Q: What does r²SCAN give for MgNi6CdN2 [Fm-3m, #225]?
A: The formation energy is -0.15 eV per atom.

Task: estimate the r²SCAN result for SrSbSeF [C2/m, #12] (wavelength: 1378, thickness: 10).
Answer: share of sunlight that a flat surface absorbs 50 %, transmittance of daylight through a film 10 nm thick 78 %, width of the hyperbolic range of photon energy 1.01 eV and contrast of the reflectance between polarisations at 1378 nm 72 points

Task: estimate the a learned potential, which relaxed it where DFT didn't result for Ti3FeBe3Si2 [P-62m, #189].
Answer: volume, as a learned potential alone relaxes it 12.39 Å³ per atom, formation energy, as a learned potential alone relaxes it -0.376 eV per atom and energy above rivals, as a learned potential alone relaxes it 138 meV per atom

Q: What does r2SCAN+rVV10 give for Cs3ScGe3Cl12 [R3m]?
A: The calculated band gap is 2.68 eV.